DFT results

At the LDA level, Mn2SrBaF12 [R-3m, #166] (remark: doubtful) shows a harmonic mean of the directional hole effective masses of 5.757 m0. According to rVV10, Al3As2Sb [Pmn21, #31] has a harmonic mean of the directional hole effective masses of 0.305 m0. At the r2SCAN+D3(BJ) level, a two-dimensional structure of WSTe [Pm, #6] (1-layer-thick film) shows a harmonic mean of the directional hole effective masses of 0.421 m0. At the GGA-PBEsol level, HgMgS2 [Cm, #8] shows a harmonic mean of the directional hole effective masses of 1.141 m0, a VRH shear modulus G of 21.64 GPa, a VRH Young's modulus of 57.46 GPa, a Poisson's ratio (Hill) of 0.328 and a polycrystalline P-wave velocity of 3.902 km/s. At the GGA-PBEsol level, Sr3SeS2 [P-3m1] (remark: doubtful: it relaxed to a cell whose proportions differ from the given one's by over 8%) shows a harmonic mean of the directional hole effective masses of 0.510 m0. According to BEEF-vdW, RbLiPdF6 [P312] (remark: doubtful) has a harmonic mean of the directional hole effective masses of 7.056 m0. At the GGA-PBEsol level, HgCdPdK2Cl8 [Cm, #8] shows a harmonic mean of the directional hole effective masses of 2.741 m0. At the r2SCAN+D3(BJ) level, Bi6SeS5Te3 [Cm, #8] shows a harmonic mean of the directional hole effective masses of 0.871 m0 and a mixing enthalpy with respect to R-3m Bi2Se2Te and R-3m Bi2S2Te of 0.507 meV per atom. According to r²SCAN, Bi2AuCuTe6 [Cm, #8] has a harmonic mean of the directional hole effective masses of 0.345 m0 and a mixing enthalpy with respect to Cmc21 CuBiTe3 and Cmc21 AuBiTe3 of 1.748 meV per atom. According to LDA, Y2NiZnO6 [R-3] has a harmonic mean of the directional hole effective masses of 2.502 m0. At the rSCAN level, AlGaFe [I4mm, #107] (remark: doubtful: the gap is so narrow that the bands may be inverted) shows a harmonic mean of the directional hole effective masses of 0.242 m0. According to GGA-PBEsol, AlGa4Sb5 [I-4, #82] has a harmonic mean of the directional hole effective masses of 0.050 m0, a VRH shear modulus G of 30.92 GPa, a VRH Young's modulus of 77.50 GPa, a second-order elastic constant C11 of 87.59 GPa and a second-order elastic constant C12 of 31.54 GPa. At the HSE12 level, AgNCO [P21/m] shows a harmonic mean of the directional hole effective masses of 1.419 m0. According to LDA, a sheet of Sn2ZnO3 [Pmn21] (2 layers) has a harmonic mean of the directional hole effective masses of 1.881 m0. At the HLE16 level, Sr3BaSb2O [I4mm, #107] shows a harmonic mean of the directional hole effective masses of 0.416 m0. At the GGA-PBEsol level, ZnMg3S3Te [Pmm2, #25] shows a harmonic mean of the directional hole effective masses of 0.589 m0. According to SCAN+rVV10, AlScMg3SiO8 [Cm, #8] (remark: doubtful) has a harmonic mean of the directional hole effective masses of 2.427 m0. At the rSCAN level, Al2CuPSe2 [F222, #22] shows a harmonic mean of the directional hole effective masses of 0.541 m0. According to r2SCAN+D4, MgZn4Se4Te [Imm2] has a harmonic mean of the directional hole effective masses of 0.362 m0. At the r²SCAN level, K2Na2PbO4 [C2/m] (remark: doubtful) shows a harmonic mean of the directional hole effective masses of 2.180 m0. According to r²SCAN, Ga3AlAu3CuZr4 [R3m, #160] (remark: doubtful: the gap is so narrow that the bands may be inverted) has a harmonic mean of the directional hole effective masses of 0.360 m0. At the r²SCAN level, Hg2CdZn3O6 [Cm, #8] (remark: doubtful) shows a harmonic mean of the directional hole effective masses of 1.238 m0. According to LDA, InGeI3 [Cmcm, #63] has a harmonic mean of the directional hole effective masses of 0.766 m0. At the SOGGA level, Bi2Li2SrBaTe6 [Pm, #6] shows a harmonic mean of the directional hole effective masses of 0.590 m0 and a mixing enthalpy with respect to P21/m BaLiBiTe3 and P21/m SrLiBiTe3 of 2.175 meV per atom. According to r2SCAN+D3(BJ)-ATM, AlScAs2S8 [P-4, #81] (remark: doubtful) has a harmonic mean of the directional hole effective masses of 2.147 m0. According to r2SCAN+SOC, Cs3ClBr2 [P-3m1, #164] (remark: doubtful) has a harmonic mean of the directional hole effective masses of 2.278 m0. According to r²SCAN, Mg3La3Cu3As2P4 [Cm] has a harmonic mean of the directional hole effective masses of 0.393 m0 and a mixing enthalpy with respect to P3m1 MgLaCuP2 and P3m1 MgLaCuAs2 of 1.838 meV per atom. At the vdW-DF-cx level, a sheet of Cu2SnCl6 [R-3] (1 layer) (remark: doubtful) shows a harmonic mean of the directional hole effective masses of 2.405 m0. At the rev-vdW-DF2 level, SbSeO [C2] shows a harmonic mean of the directional hole effective masses of 0.658 m0. According to GGA-PBEsol, Al5As3PSb [Cm, #8] has a harmonic mean of the directional hole effective masses of 0.338 m0, a VRH shear modulus G of 37.89 GPa, a VRH Young's modulus of 96.34 GPa, a highest phonon frequency at q = 0 for the cell used in the calculation of 416.9 1/cm, a mixing enthalpy with respect to Imm2 Al5As4Sb and Imm2 Al5P4Sb of 2.071 meV per atom and a Poisson's ratio (Hill) of 0.271. At the r²SCAN level, LiSnPbCl5 [P1] (remark: doubtful) shows a harmonic mean of the directional hole effective masses of 1.263 m0. At the r²SCAN level, NaAcPb2Se4 [I-4m2] shows a harmonic mean of the directional hole effective masses of 0.323 m0.